DFT results

r2SCAN meta-GGA predicts that InCa4Ge4 in C2/c, monoclinic has a N(EF) of 0.24 per eV per atom.

r2SCAN meta-GGA predicts that SrZnF6 in P-1 has a saturation magnetization of 0.22 T.